Simulation summary

Within MACE-MPA-0 (machine-learned potential), PtHfS2Se2 in Imm2 is found to have a shear modulus (VRH average) of 15.30 GPa, a Young's modulus (Voigt–Reuss–Hill average) of 40.63 GPa, a Poisson's ratio (Voigt–Reuss–Hill average) of 0.328, a speed of sound (longitudinal, polycrystalline) of 2.884 km/s, a transverse acoustic velocity vT in polycrystalline form of 1.459 km/s and a θD^el of 171.4 K.

Within DFT-PBEsol, GeSi5 in P3m1 (+1.5% equibiaxial strain in (0001)) is found to have an atomic volume of 20.9 Å³/atom.

Within DFT-r2SCAN, Ti2ScKO6 in Amm2 is found to have a cell parameter a of 7.638 angstrom, a unit cell dimension b of 5.436 angstrom, a unit-cell parameter c of 5.704 angstrom, a D_calc of 3.867 g/cm³ and a mean NN distance of 1.959 angstrom.

beryllium selenate (BeSeO4) in I-4 (at the lattice parameters of BeSO4) was studied in DFT-r2SCAN, where its shear modulus (VRH average) equals 31.01 GPa, its Young's modulus (Voigt–Reuss–Hill average) equals 76.94 GPa, its single-crystal elastic constant C11 equals 92.95 GPa, its single-crystal elastic constant C12 equals -0.29 GPa and its single-crystal elastic constant C13 equals 49.44 GPa.

WTi3Ge8 in Amm2 was studied in SevenNet-0 (machine-learned potential) (remark: doubtful: it relaxed to a cell whose proportions differ from the given one's by over 8%), where its atomic volume equals 16.3 Å³/atom.

Within DFT-PBEsol, GaAsP2Se6 in P21 (+1% biaxial strain in the (100) plane) is found to have a strain energy of 0.422 meV atom⁻¹ and an average of the two in-plane principal stresses (tension taken as positive) of 0.338 GPa.

NbTiSr2O6 in I4/m (+1% uniaxial strain parallel to [100]) was studied in DFT-r2SCAN, where its atomic volume equals 12.6 Å³/atom.

A 2D form of zirconium(IV) molybdate (ZrMo2O8) (biaxial in-plane strain ε = +0.5%) was studied in HSE06@PBE, where its VBM depth below vacuum equals 9.96 eV.

Al2CuTi in R3m was studied in PET-OMat-S (machine-learned potential), where its incompressibility equals 101 GPa.

AlNiY3S7 in P6_3 was studied in LDA+U (remark: not the ground state; doubtful), where its maximum local spin moment equals 1.390 μB.

Within PET-MAD-S 1.6 (machine-learned potential), InMg2Sr in P4/mmm (remark: doubtful: it relaxed to a cell whose proportions differ from the given one's by over 8%) is found to have a heat of formation of -0.12 eV atom⁻¹.

Within HSEsol, calcite LuBO3 in R-3c is found to have a calculated band gap Eg of 6.89 eV.

Within PBE0, ZnCr2O2Se2 in Cm (spins alternating (010) planes) is found to have a net magnetization of 0.00 μB/atom.

Au2PbS3 in Cc was studied in DFT-r2SCAN, where its calculated minimum direct band gap equals 0.449 eV.

In2SeS in R3m ([1-100]–[0001] shear strain: +3.38%) was studied in HSE06@PBE, where its calculated band gap Eg equals 0.92 eV.

Sn2SiGe3 in P3m1 (-1% equibiaxial strain in (0001)) was studied in DFT-PBEsol, where its cell parameter a equals 4.146 angstrom, its unit-cell parameter c equals 10.34 angstrom, its D_calc equals 5.215 g/cm³, its mean NN distance equals 2.508 angstrom, its minimum distance from Sn to its nearest neighbors equals 2.584 angstrom and its largest Sn–ligand distance in the first coordination shell equals 2.649 angstrom.

MoNbN2 in P-3m1 ((0001)-plane biaxial strain: +2%, cell clamped out of plane) was studied in PET-MAD-S 1.6 (machine-learned potential), where its strain energy equals 16.52 meV atom⁻¹ and its average of the two in-plane principal stresses (tension taken as positive) equals 12.35 GPa.

In2Ca in P6_3/mmc was studied in rSCAN, where its heat of formation equals -0.57 eV atom⁻¹.

Within MACE-MPA-0 (machine-learned potential), RhNb in P4/mmm is found to have a single-crystal elastic constant C44 of 79.45 GPa, a Poisson's ratio (Voigt–Reuss–Hill average) of 0.344, a speed of sound (longitudinal, polycrystalline) of 5.538 km/s, a transverse acoustic velocity vT in polycrystalline form of 2.699 km/s and a θD^el of 358.1 K.

Within HSEsol, Ga2AlPAs2 in P3m1 is found to have a calculated minimum direct band gap of 1.881 eV.

Within PW91, Ti2PbBaO6 in I4mm (remark: doubtful: it includes the strain energy of another functional's geometry) is found to have a heat of formation of -2.72 eV atom⁻¹.

Ni2SrAs2 in I4/mmm (+2.4% equibiaxial strain in (001)) was studied in MACE-MPA-0 (machine-learned potential), where its atomic volume equals 18.3 Å³/atom.

Within DFT-PBEsol, Al4Cu2Ni3Ir in P3m1 is found to have a density of states N(E) averaged over approximately EF ± 0.2 eV of 0.513 states/eV per atom.

In3ScO6 in R3 was studied in MACE-MPA-0 (machine-learned potential) (remark: without LO-TO splitting), where its highest Γ-point phonon frequency equals 584 cm^-1.

Au3AgO8 in Amm2 was studied in revPBE+D3(BJ) (remark: doubtful: the gap is so narrow that the bands may be crossed or inverted), where its calculated minimum direct band gap equals 0.261 eV.

Ga5In2N2Sb5 in Cm was studied in DFT-PBEsol, where its heat of formation equals -0.02 eV atom⁻¹.

TiAgTl2F6 in Fm-3m was studied in DFT-PBE, where its density of states N(E) averaged over approximately EF ± 0.2 eV equals 0.654 states/eV per atom.

Within DFT-PBEsol, In4PAs3 in P-43m (+0.8% uniaxial strain parallel to [111]) is found to have a frequency of the lowest Γ-point optical mode (negative values denote imaginary frequencies) of 50.83 cm^-1.

Within PET-OMat-S (machine-learned potential), SnNi2LaGe in I4mm (remark: without LO-TO splitting) is found to have a highest Γ-point phonon frequency of 240 cm^-1.

Within DFT (LDA), rocksalt gallium(III) nitride in Fm-3m (at a pressure of 10 GPa) is found to have an incompressibility of 289 GPa. In the lab, GaN (NaCl type, Fm-3m) shows a bulk modulus of 208 GPa (bulk material, high-pressure phase, high-pressure X-ray diffraction).

Within DFT-PBE, a 2D form of ZrSnS2Te2 (biaxial in-plane strain ε = +1.5%) is found to have a mean NN distance of 2.692 angstrom, a thickness d from the bottommost to the topmost atom of 3.273 angstrom, a minimum distance from S to its nearest neighbors of 2.505 angstrom and a largest S–ligand distance in the first coordination shell of 2.849 angstrom.

Within mBJ, Sn2CO6 in C222 (remark: doubtful) is found to have a directional harmonic mean hole mass ⟨1/mh*⟩⁻¹ of 6.872 m_0.